Simulation summary

RhPt2Al2 in P-3m1; HSE06 hybrid DFT (remark: without LO-TO splitting); highest zone-center phonon frequency 347 cm⁻¹
PtTeCl2 in P21/m; rev-vdW-DF2 (remark: doubtful: it relaxed to a cell whose proportions differ from the given one's by over 8%); volume 26 Å³ per atom
Sr3BAsO3 in P63/mmc; HSE06 hybrid DFT; theoretical smallest direct gap 2.965 eV
K2PbHfTe4 in P2/m, at 0.5 GPa; r2SCAN meta-GGA (remark: without LO-TO splitting); highest zone-center phonon frequency 156 cm⁻¹
HgCd3STe3 in R3m; DFT (PBEsol) (remark: without LO-TO splitting); highest zone-center phonon frequency 261 cm⁻¹
Ni6Ga4AlIn in I4/mmm; HSE06 hybrid DFT; lowest optical phonon at the zone centre (negative if imaginary) 71.86 cm⁻¹
Cd4SSe2Te in R3m; r2SCAN+SOC; formation energy -0.7 eV per atom
MgZnPb2Br8 in C2/m; HSE06+D3(BJ); theoretical band gap 3.4 eV
Ca4PCl5 in C2/m; r2SCAN meta-GGA; shear modulus (Hill average) 15.26 GPa; Young's modulus (Hill average) 38.01 GPa; Poisson's ratio (Hill average) 0.245; longitudinal speed of sound in a polycrystal 4.508 km/s; transverse speed of sound in a polycrystal 2.619 km/s
Y2PBi in P4/nmm; HSE06 hybrid DFT; density of states within about 0.2 eV of the Fermi level 0.137 states/eV per atom
Cu4ZnAl in C2/m, +1.5% biaxial strain in the (100) plane; HSE06 hybrid DFT; volume 13 Å³ per atom
MnFeCo2Ni8 in Fmm2; r2SCAN meta-GGA; density 8.854 g/cm³; mean distance to the nearest neighbour 2.455 Å; lattice constant a 4.994 Å; lattice constant b 7.027 Å; lattice constant c 14.93 Å; mean distance from Fe to its 12 nearest neighbours 2.503 Å